Simulation summary

| Crystal | Case | Method | Remark | Isotropic ⁷³Ge hyperfine constant [MHz] | Anisotropic ⁷³Ge hyperfine coupling constant b (A∥ = a + 2b) [MHz] |
|---|---|---|---|---|---|
| alpha-germanium | titanium interstitial (Ti_i), at the measured lattice, charge +2, spin 1, about C3v symmetry, nucleus: Ge with 4 Ge at 2.44 to 2.52 Å and 1 Ti at 2.92 Å, 2.92 Å from the atom with the most spin, mean of 3 alike | HSE06 | the isotropic part lacks core polarization | -1.34 | -1.93 |
| quartz-type germanium oxide | yttrium replacing germanium (YGe), charge +1, spin 1, about C1 symmetry, nucleus: Ge with 4 O at 1.73 to 1.78 Å, 1.78 Å from the atom with the most spin | HSE06 | a lower, rearranged state exists; the ground state is unsure; the isotropic part lacks core polarization | 12.4 | -0.25 |